DFT results

SrAuAs(11-20) (P63/mmc), thickness t = 4.5 Å
functional: HISS
computed VBM–CBM gap: 1.43 eV

CoPd4Ni3(11-20) (P3m1), thickness t = 6.6 Å
functional: HISS
computed VBM–CBM gap: 0.00 eV